First-principles data

| formula | system | functional | remark | result |
|---|---|---|---|---|
| Si vacancy with added H near the interface of HfO2/SiO2 on Si(001) | top interface SiO2/Si(001), no. 1, 3.0 Å on the Si side | DFT-r2SCAN | one site in one model; the same calculation in HSE06 missed its lab check | trap energy ET − EV for the +1/0 transition, referenced to the Si valence band 0.02 eV; trap energy ET − EV for the 0/-1 transition, referenced to the Si valence band 0.53 eV |
| interstitial Si near the interface of Si4O5N2 on Si(001) | bonded to 5 Si (charge +2) or 4 Si (charge -1), 1.6 Å into Si from interface 1 | DFT-HSE06 | one site in one model; one charge is only metastable; the defect moves or rebonds away from this site; this method missed its lab check | trap energy ET − EV for the 0/-1 transition, referenced to the Si valence band 1.44 eV; trap level depth Ec − Et for the 0/-1 transition, relative to Ec of silicon -0.31 eV; thermodynamic transition level ε(0/-1) relative to the valence band maximum of amorphous Si4O5N2 3.94 eV; depth of the (0/-1) defect level below the conduction band edge of amorphous Si4O5N2 2.06 eV |
| substitutional P on the Si site near the Si(001) surface covered with SiO2 | z = 2.7 Å into Si, with z = 0 at interface 1 | DFT-HSE06 | one site in one model; one charge is only metastable; includes a wider rearrangement of the stack; this method missed its lab check | trap energy ET − EV for the 0/-1 transition, referenced to the Si valence band 1.23 eV |
| an O vacancy with added 2 H near the interface of HfO2 on Si(001) | 1.1 Å into the amorphous HfO2 from interface 1, the upper (001) face of Si against HfO2 | DFT-HSE06 | one site in one model; a metastable level; this method missed its lab check | trap energy ET − EV for the +1/0 transition, referenced to the Si valence band 0.16 eV |
| an N vacancy with added F near the interface of Si2N2O on Si(001) | 0.2 Å into the Si from interface 1 | DFT-HSE06 | one site in one model; a metastable level; this method missed its lab check | trap energy ET − EV for the +2/+1 transition, referenced to the Si valence band 0.10 eV; trap energy ET − EV for the +1/0 transition, referenced to the Si valence band 0.00 eV |
| interstitial H near the Si3N4/Si(111) interface | amorphous Si3N4 layer, 0.6 Å away from interface 1, bonded to 1 nitrogen when the charge is +1 and to 1 silicon when it is -1 | DFT-r2SCAN | one site in one model; one charge is only metastable; the glass itself may hold the carrier; its depth differs with its charge; the same calculation in HSE06 missed its lab check | trap energy ET − EV for the +1/-1 transition, referenced to the Si valence band 1.41 eV |